formula, symmetry, theory, remark, result
β-SiC, -, LAK, doubtful: it includes the strain energy of another functional's geometry, energy relative to the R3m structure -0.62 meV/atom
YAl3, Fm-3m, PBEsol, doubtful, mean Fermi velocity 7.308 10⁵ m/s